Simulation summary

According to RPBE//rev-vdW-DF2, the reaction of adsorbed SiH<sub>4</sub> with adsorbed Cl to form adsorbed SiH<sub>3</sub> and adsorbed HCl on the Si-terminated (10-12) facet of NbSi<sub>2</sub> (remark: only an estimate, as no saddle converged) has an activation barrier from reactants adsorbed at infinite separation of 1.31 eV. According to rev-vdW-DF2, the Langmuir–Hinshelwood reaction between MoONCl* and H* giving MoON* and HCl* on Mo/N-terminated beta-Mo<sub>2</sub>N(001) (remark: this method missed its lab check; only an estimate, as no saddle converged) has an activation barrier from reactants adsorbed at infinite separation of 2.54 eV. According to r2SCAN+rVV10//rev-vdW-DF2, the *Al(N(CH3)2)2 + *RhCl(PF3)2 → *Al(N(CH3)2)2Cl + *Rh(PF3)2 step over the Al–Rh-terminated RhAl (110) facet (remark: the same calculation in rev-vdW-DF2 missed its lab check; only an estimate, as no saddle converged; further bonds break past the saddle) has an activation barrier from reactants adsorbed at infinite separation of 1.12 eV. According to RPBE//rev-vdW-DF2, the reaction Rh(hfac)* + O* → Rh(CF3C(O)CC(CF3)O)* + OH* on Rh(211) (hfac: hexafluoroacetylacetonate) has an activation barrier from reactants adsorbed at infinite separation of 1.98 eV.